Simulation summary

With DFT (r2SCAN), we obtain for cubic FeSi<sub>64</sub>(110) [P-43m] (FeSi<sub>16</sub>-terminated, with 16 Si beneath) a work function Φ of 4.80 eV. With r²SCAN with HSE06 band edges, we obtain for a H interstitial in orthorhombic MgPt<sub>3</sub>O<sub>6</sub> [Cmmm] an ε(+1/0) − E<sub>v</sub> of 1.20 eV and an E<sub>c</sub> − ε(+1/0) of 0.13 eV. With DFT (r2SCAN), we obtain for the (110) surface of MgCdSi2P4 [I-4] (ending in P over MgSi, from the bulk band edges) an E<sub>vac</sub> − E<sub>CBM</sub> of 3.84 eV. Calculations on a dilute Ga impurity in C54-TiSi<sub>2</sub> with DFT (r2SCAN) (remark: it replaces Si; with a chemical potential of 0.0 eV for the replaced atom) yield a solution energy relative to the elemental solute of 0.49 eV. Calculations on orthorhombic CaTi<sub>2</sub>O<sub>5</sub>(010) [Pbam] (terminated by half a layer of Ti<sub>2</sub>O<sub>2</sub>, with O beneath) with DFT (r2SCAN) yield an energy of occupied surface states above the valence band maximum of 0.73 eV and an isotropic surface stress f (tensile positive) of 1.1 N/m. With r²SCAN+rVV10, we obtain for monoclinic CuInTeS(010) [Cc] (Cu-terminated, with S beneath) an isotropic surface stress f (tensile positive) of 0.0 N/m. With r²SCAN+rVV10 with HSE06 band edges, we obtain for a H interstitial in monoclinic Bi(HSeO<sub>3</sub>)(SeO<sub>3</sub>) [Cc] (growth conditions giving the lowest defect formation energy) a defect formation energy of the +1 charge state for E<sub>F</sub> at the valence band edge of -1.59 eV, a defect formation energy of the 0 charge state for E<sub>F</sub> at the valence band edge of 1.48 eV and a defect formation energy of the -1 charge state for E<sub>F</sub> at the valence band edge of 4.10 eV. Calculations on a C vacancy in monoclinic Mg<sub>2</sub>C<sub>3</sub> [C2/m] (under growth conditions most conducive to the defect, on the 2a site at (0, 0, 0)) with r²SCAN with HSE06 band edges (remark: further charges may be stable) yield a defect formation energy with E<sub>F</sub> halfway between the VBM and CBM of 1.81 eV. Calculations on a Si-on-N antisite defect neighboring a N vacancy in β-Si<sub>3</sub>N<sub>4</sub> with hybrid DFT (HSE06) yield a complex binding energy for Si<sub>N</sub>[+2] + V<sub>N</sub>[+1] → (Si<sub>N</sub>-V<sub>N</sub>)[+3] (> 0 is attractive) of -0.07 eV, a complex binding energy for Si<sub>N</sub>[+1] + V<sub>N</sub>[+1] → (Si<sub>N</sub>-V<sub>N</sub>)[+2] (> 0 is attractive) of 0.05 eV, a complex binding energy for Si<sub>N</sub>[+1] + V<sub>N</sub>[0] → (Si<sub>N</sub>-V<sub>N</sub>)[+1] (> 0 is attractive) of 1.17 eV, a complex binding energy for Si<sub>N</sub>[+1] + V<sub>N</sub>[−1] → (Si<sub>N</sub>-V<sub>N</sub>)[0] (> 0 is attractive) of 2.34 eV, a complex binding energy for Si<sub>N</sub>[−1] + V<sub>N</sub>[−1] → (Si<sub>N</sub>-V<sub>N</sub>)[−2] (> 0 is attractive) of 1.54 eV and a complex binding energy for Si<sub>N</sub>[−1] + V<sub>N</sub>[−2] → (Si<sub>N</sub>-V<sub>N</sub>)[−3] (> 0 is attractive) of 1.15 eV. With r²SCAN+rVV10, we obtain for a neutral P vacancy in orthorhombic K<sub>2</sub>NaAlP<sub>2</sub> [Ibam] (P-rich limit) a formation energy of 3.71 eV. Calculations on Hf-site Mg neighboring Hf-site Ti in ferroelectric orthorhombic HfO<sub>2</sub> with hybrid DFT (HSE06) yield a total magnetisation (charge state -2) of 0 μ_B and a total magnetisation (charge state -3) of 1 μ_B. With DFT (r2SCAN), we obtain for hexagonal Y<sub>3</sub>Mg<sub>3</sub>AgAu<sub>2</sub>(10-10) [P-62m] (terminated by half a layer of YMgAg, with Mg beneath) a work function Φ of 3.13 eV.